Calculated properties

When InGa2P2Sb in Cm is calculated with DFT (LDA), the density of states N(E) averaged over approximately EF ± 0.4 eV is 0.071 states/eV per atom.
We ran DFT-PBEsol on Hf3C2P in P-3m1, #164 and found that its V/N is 13.9 Å³ per atom.
Measurements on unstrained NiTa2 (C16, I4/mcm) find a band gap of 0 eV (a metal, no gap). When CuAl2-type NiTa2 (+2% biaxial strain in the (100) plane, other dimensions held) is calculated with DFT-HSE06, the calculated band gap Eg is 0.00 eV.
When Ga2SbN2As in P3m1, #156 (on the lattice of Ga2AlN2As) is calculated with DFT-HSE06, the density of states N(E) averaged over approximately EF ± 0.2 eV is 0.247 states/eV per atom.
When ZrSSe in P3m1, #156 is calculated with rev-vdW-DF2, the V/N is 23.9 Å³ per atom.
We ran MS-PBEl on CsNaAg2Se2 in P-3m1 and found that its V/N is 28.2 Å³ per atom.
When antiperovskite Mg3NSb (at 6 GPa) is calculated with PBEsol+D3(BJ), the V/N is 14.8 Å³ per atom.
When AlGa2Rh3 in P4/mmm, #123 is calculated with DFT-r2SCAN, the bulk modulus is 212 GPa.
When Cu3WTi4 in P4/mmm, #123 is calculated with DFT-PBEsol (remark: without LO-TO splitting), the maximum zone-center phonon frequency (no LO-TO splitting) is 288 cm-1.
When AgBa2O2Br in R-3m, #166 is calculated with PET-OMAD-S (machine-learned potential), the V/N is 26.5 Å³ per atom.
When BiCd2Ca2K4Sb3 in Fmm2, #42 is calculated with DFT-PBEsol, the ΔHf is -0.62 eV atom⁻¹.
We ran DFT-PBEsol on Rb2TeO3 in P321, #150 (-0.75% biaxial strain in the (0001) plane) (remark: without LO-TO splitting) and found that its maximum zone-center phonon frequency (no LO-TO splitting) is 747 cm-1.
When Sr2RbO6At in R-3, #148 is calculated with PET-MAD-S 1.6 (machine-learned potential), the V/N is 17.8 Å³ per atom.
We ran DFT-PBEsol on Al2BP3 in P3m1 (+3% uniaxial strain along [0001]) and found that its calculated smallest direct gap is 1.244 eV.
We ran DFT-PBEsol on AlIn4Sb5 in I-4m2, #119 and found that its elastic stiffness coefficient c44 is 28.61 GPa, its ν_VRH is 0.288, its empirical-model Hv is 3.324 GPa, its longitudinal acoustic velocity (polycrystalline average) is 3.688 km/s, its transverse acoustic velocity vT in polycrystalline form is 2.012 km/s and its elastic-constant Debye temperature TD is 207.4 K.
We ran SevenNet-0 (machine-learned potential) on In4Cu2Ni in R-3m, #166 (remark: without LO-TO splitting) and found that its maximum zone-center phonon frequency (no LO-TO splitting) is 218 cm-1.
When RbScO2 in P63/mmc, #194 is calculated with DFT-r2SCAN, the lowest optical phonon frequency at Γ (imaginary shown as negative) is -108.3 cm-1, the one-third of the trace of the high-frequency dielectric tensor is 3.648 and the long-wavelength refractive index n∞ averaged over polarisation directions is 1.910.
We ran DFT-PBEsol on Al4NP3 in Cm and found that its hole effective mass (harmonic mean over directions) is 0.366 m₀, its G_VRH is 52.16 GPa, its Young's modulus (Voigt–Reuss–Hill average) is 133.4 GPa, its ω_max(Γ) of the simulation cell is 629.1 cm-1, its ν_VRH is 0.279 and its empirical-model Hv is 7.877 GPa.
When TiSi2C3 in P3m1, #156 is calculated with DFT-HSE06, the calculated band gap Eg is 1.56 eV.
When RhSrKF6 in P312, #149 is calculated with DFT-PBEsol, the bulk modulus is 55 GPa.
We ran DFT-r2SCAN on In3PAsSb in Cm, #8 (remark: without LO-TO splitting) and found that its maximum zone-center phonon frequency (no LO-TO splitting) is 305 cm-1.
We ran DFT-r2SCAN on In2AlGaP3As in Cm (-0.5% biaxial strain in the (010) plane) and found that its static relative permittivity is 11.9.
When Ag5YAs in P4/mmm, #123 is calculated with DFT-PBEsol, the lowest optical phonon frequency at Γ (imaginary shown as negative) is 32.01 cm-1.
We ran DFT-r2SCAN on ZnAu2SiTe4 in I-42m, #121 and found that its ΔHf is -0.13 eV atom⁻¹.